Computed values

According to HSE06, interstitial C next to interstitial N in Si-I (charge 0, spin 1/2, about Cs symmetry, nucleus: Si with 4 Si at 2.33 to 2.36 Å, 3.15 Å from the atom with the most spin, mean of 2 alike) has a spin density integrated over the atom's Voronoi cell of 0.035 electrons, a local s-channel spin population (PAW-sphere projection) of 0.004 electrons, an integrated p spin density inside the atomic PAW sphere of 0.013 electrons and a d-projected spin magnetization within the atom's PAW sphere of 0.001 electrons.